DFT results

| Formula | Space group | Functional | Remark | V/N [Å^3/atom] |
|---|---|---|---|---|
| AuCu2Zn | I4/mmm | PET-MAD-S 1.6 (machine-learned potential) | - | 14 |
| ordered GeTe0.75Se0.25 | Pm-3m | LDA | - | 25 |
| In2ZrF6 | C2/m | r2SCAN | - | 19 |
| BaSrTi2O6 (BST 50/50) | Fm-3m | PBEsol | - | 12 |
| In6TaVO8 | Pmm2 | vdW-DF-C09 | - | 19 |
| Ca4BiTe2Br | Cccm | PET-MAD-S 1.6+D3(BJ) (machine-learned potential) | - | 31 |
| Ag2InGaS4 | C2/m | PET-OMAD-S (machine-learned potential) | - | 22 |
| Fe2Pd3Pt3 | Fmmm | LDA | not the ground state | 14 |